Calculated properties

Formula  Symmetry  Theory  Result  experimental value
C$_{6}$H$_{6}$N$_{2}$O$_{2}$S  P2$_{1}$/c  r2SCAN+rVV10 shifted to the HSE06 gap  refractive index along the b axis at 589 nm 1.72; RI (λ = 589 nm, ⊥ ab plane) 1.85; n (E ∥ a, λ = 589 nm) 1.93  -
Fr$_{2}$NaAs (francium sodium arsenide)  P6$_{3}$/mmc  r2SCAN shifted to the HSE06 gap+SOC  refractive index perpendicular to the c axis at 589 nm 2.63; refractive index n in the crystallographic c direction at λ = 589 nm 3.19  -
C$_{4}$H$_{6}$N$_{8}$O$_{8}$  P2$_{1}$  r2SCAN+rVV10 shifted to the HSE06 gap  n(589 nm) nearly ⊥ ab 1.69; refractive index along the b axis at 589 nm 1.74; refractive index at 589 nm in a direction 6° from the a axis 1.83  -
Sr3Sc2Bi4  C2/m  r2SCAN+rVV10 shifted to the HSE06 gap  principal index of refraction at λ = 589 nm with vibration direction 53° from c 3.49; refractive index along the b axis at 589 nm 3.56; refractive index at 589 nm in a direction 19° from the a axis 4.06  -
KZnRuCl$_{6}$ (potassium zinc ruthenium chloride)  P312  r2SCAN+rVV10 shifted to the HSE06 gap  refractive index perpendicular to the c axis at 589 nm 2.27; refractive index n in the crystallographic c direction at λ = 589 nm 1.90  -
V$_{3}$SeI$_{7}$  P1  r2SCAN+U+rVV10 shifted to the HSE06 gap  refractive index at 589 nm in a direction 43° from the a axis 2.18; real part of the refractive index at 589 nm with the electric field 42° off the b axis 2.49; principal index of refraction at λ = 589 nm with vibration direction 49° from c 2.56  -
Ba3SrPo4  Cmmm  r2SCAN shifted to the HSE06 gap+SOC  n (E ∥ a, λ = 589 nm) 3.12; refractive index along the b axis at 589 nm 3.10; refractive index n in the crystallographic c direction at λ = 589 nm 3.11  -
pseudowollastonite-type BaGeO3  C2/c  r2SCAN shifted to the HSE06 gap  refractive index along the b axis at 589 nm 1.69; n (E ∥ a, λ = 589 nm) 1.69; RI (λ = 589 nm, ⊥ ab plane) 1.75  BaGeO3 (hexagonal): refractive index 1.678 (at 589 nm, least principal value)
Na$_{2}$MgThTe$_{4}$ (sodium magnesium thorium telluride)  P2/m  r2SCAN+rVV10 shifted to the HSE06 gap  RI (λ = 589 nm, ⊥ ab plane) 2.81; n (E ∥ a, λ = 589 nm) 3.10; refractive index along the b axis at 589 nm 3.11  -
RuP$_{3}$O$_{9}$  P$\bar{1}$  r2SCAN shifted to the HSE06 gap  real part of the refractive index at 589 nm with the electric field 8° off the b axis 1.62; refractive index at 589 nm in a direction 25° from the a axis 1.68; principal index of refraction at λ = 589 nm with vibration direction 28° from c 1.70  -
germanium tetrabromide  P2$_{1}$/c  r2SCAN+rVV10 shifted to the HSE06 gap  principal index of refraction at λ = 589 nm with vibration direction 5° from c 1.92; n (λ = 589 nm, E nearly ⊥ bc) 1.92; refractive index along the b axis at 589 nm 1.93  -
AuGa$_{5}$Te$_{8}$ (gold gallium telluride)  C2  r2SCAN+rVV10 shifted to the HSE06 gap  principal index of refraction at λ = 589 nm with vibration direction 41° from c 3.75; refractive index at 589 nm in a direction 41° from the a axis 3.90; refractive index along the b axis at 589 nm 4.08  -
NdEr3S6  P21/m  r2SCAN shifted to the HSE06 gap  refractive index at 589 nm in a direction 7° from the a axis 2.64; refractive index along the b axis at 589 nm 2.67; n(589 nm) nearly ⊥ ab 2.68  -
SrBiCr2O6  P1  r2SCAN+U shifted to the HSE06 gap  refractive index at 589 nm in a direction 48° from the a axis 2.69; refractive index at 589 nm in a direction 42° from the a axis 2.68; real part of the refractive index at 589 nm with the electric field 23° off the b axis 3.05  -
lizardite-2H1 (Mg$_{3}$Si$_{2}$O$_{5}$(OH)$_{4}$)  -  r2SCAN+rVV10 shifted to the HSE06 gap  refractive index perpendicular to the c axis at 589 nm 1.54; refractive index n in the crystallographic c direction at λ = 589 nm 1.57  Mg3Si2O5(OH)4 (antigorite): refractive index 1.55 (at 589 nm, single value); Mg3Si2O5(OH)4 (chrysotile): refractive index 1.53 (at 589 nm, single value)
KLa$_{2}$CuSe$_{4}$ (potassium lanthanum copper selenide)  Cmcm  r2SCAN+rVV10 shifted to the HSE06 gap  n (E ∥ a, λ = 589 nm) 2.69; refractive index along the b axis at 589 nm 2.61; refractive index n in the crystallographic c direction at λ = 589 nm 2.76  -
IrSF  P3m1  r2SCAN shifted to the HSE06 gap+SOC  refractive index perpendicular to the c axis at 589 nm 3.48; refractive index n in the crystallographic c direction at λ = 589 nm 2.43  -
Li$_{2}$P$_{2}$Se$_{6}$  C2/m  r2SCAN shifted to the HSE06 gap  refractive index along the b axis at 589 nm 2.85; RI (λ = 589 nm, ⊥ ab plane) 2.91; n (E ∥ a, λ = 589 nm) 3.33  -
PdUCl6  C2/m  r2SCAN+rVV10 shifted to the HSE06 gap  refractive index at 589 nm normal to the bc plane 4.20; refractive index n in the crystallographic c direction at λ = 589 nm 0.22; refractive index along the b axis at 589 nm 2.11  -
RbB$_{3}$N$_{2}$H$_{12}$  P2$_{1}$/c  r2SCAN shifted to the HSE06 gap  refractive index at 589 nm in a direction 36° from the a axis 1.55; principal index of refraction at λ = 589 nm with vibration direction 29° from c 1.57; refractive index along the b axis at 589 nm 1.57  -
ZnTa2O6  P321  r2SCAN shifted to the HSE06 gap  refractive index perpendicular to the c axis at 589 nm 2.20; refractive index n in the crystallographic c direction at λ = 589 nm 2.30  -
RhSiTe$_{3}$  R$\bar{3}$  r2SCAN+rVV10 shifted to the HSE06 gap  refractive index perpendicular to the c axis at 589 nm 4.68; refractive index n in the crystallographic c direction at λ = 589 nm 3.38  -
Rb2U2O7  P21/c  r2SCAN shifted to the HSE06 gap+SOC  refractive index along the b axis at 589 nm 1.93; n (λ = 589 nm, E nearly ⊥ bc) 1.96; principal index of refraction at λ = 589 nm with vibration direction 5° from c 1.98  -
KCeAlS$_{4}$ (potassium cerium aluminum sulfide)  P2$_{1}$/m  r2SCAN+rVV10 shifted to the HSE06 gap  refractive index n in the crystallographic c direction at λ = 589 nm 2.77; refractive index along the b axis at 589 nm 3.29; refractive index at 589 nm normal to the bc plane 3.17  -